Calculated properties

EuAuAs(11-20) surface (P63/mmc), 4.4 Å thick
functional: GGA-PBEsol
surface formation energy: 0.98 J m⁻²

LaTaSi3 (P63/mmc), (11-20) surface, 6.2 Å film
functional: HSE
remark: doubtful: it includes the strain energy of another functional's geometry
surface formation energy: 1.73 J m⁻²

Ti4Ag3(110) surface (I4/mmm), 10.2 Å thick
functional: BEEF-vdW
remark: doubtful: it includes the strain energy of another functional's geometry
surface formation energy: 1.72 J m⁻²

Au6CuIn2 (P42/mnm), (100) surface, 8.8 Å film
functional: GGA-PBEsol
surface formation energy: 0.97 J m⁻²

W6Ag(110) surface (C2/m), 8.1 Å thick
functional: EAM (force field)
surface formation energy: 2.76 J m⁻²

beta2-Na2ThF6(10-10) surface, 15.6 Å thick
functional: PET-MAD-S 1.6+D3(BJ) (machine-learned potential)
surface formation energy: 0.50 J m⁻²

Sr2Ag2In(101) surface (P4/mbm), 9.4 Å thick
functional: HISS
remark: doubtful: it includes the strain energy of another functional's geometry
surface formation energy: 0.58 J m⁻²

Ca5RhPd4(101) surface (P4/mmm), 10.3 Å thick
functional: rev-vdW-DF2
remark: doubtful: it includes the strain energy of another functional's geometry
surface formation energy: 1.16 J m⁻²

Zr4N3(100) surface (I4/mmm), 4.5 Å thick
functional: PET-OMat-S (machine-learned potential)
surface formation energy: 1.44 J m⁻²

Hf2WTiC4 (R3m), (11-20) surface, 4.7 Å film
functional: HSE12s
remark: doubtful: it includes the strain energy of another functional's geometry
surface formation energy: 3.77 J m⁻²

Pb6Se5(010) surface (C2/m), 12.6 Å thick
functional: GGA-PBEsol
surface formation energy: 0.37 J m⁻²

TaCu2(11-20) surface (P6/mmm), 10.5 Å thick
functional: EAM (force field)
surface formation energy: 1.72 J m⁻²

ordered In0.8Al0.2As0.2Sb0.8(010) surface (Imm2), 9.0 Å thick
functional: HSE
surface formation energy: 0.46 J m⁻²

Cr2Ta2C3(001) surface (C2/m), 9.7 Å thick
functional: HSE
remark: doubtful: it includes the strain energy of another functional's geometry
surface formation energy: 1.47 J m⁻²

GaAs(100) surface (P42/mnm), 10.4 Å thick
functional: CHGNet 0.3.0 (machine-learned potential)
surface formation energy: 0.14 J m⁻²
experiment: GaAs (zinc-blende, F-43m): surface energy = 0.86 J/m² ((110) face)

CdZn2O3(100) surface (I-4m2), 6.6 Å thick
functional: r²SCAN
surface formation energy: 1.02 J m⁻²

Cs2SeCl6(110) surface (Fm-3m), 10.9 Å thick
functional: r²SCAN
surface formation energy: 0.12 J m⁻²

KAgF3(001) surface (Pnma), 12.0 Å thick
functional: GGA-PBEsol
remark: doubtful: the cells may differ in a second way, such as a distortion that only some of them made, so their differences needn't come from the stated change
surface formation energy: 0.24 J m⁻²

In2GaP2Sb(010) surface (Imm2), 12.5 Å thick
functional: r²SCAN
surface formation energy: 0.72 J m⁻²

BaPdO3(10-10) surface (P63mc), 4.9 Å thick
functional: LDA
remark: doubtful: it includes the strain energy of another functional's geometry
surface formation energy: 0.75 J m⁻²

GaAlNP(110) surface (Pmc21), 6.1 Å thick
functional: GGA-PBEsol
surface formation energy: 0.78 J m⁻²

Ti2Pd2In(100) surface (P4/mbm), 3.7 Å thick
functional: r²SCAN
surface formation energy: 1.66 J m⁻²

Ti2Sn(001) surface (Cmcm), 8.9 Å thick
functional: HSE
remark: doubtful: it includes the strain energy of another functional's geometry
surface formation energy: 1.72 J m⁻²

alpha-Gd2S3(001) surface, 22.6 Å thick
functional: r²SCAN
remark: doubtful: it includes the strain energy of another functional's geometry
surface formation energy: 1.19 J m⁻²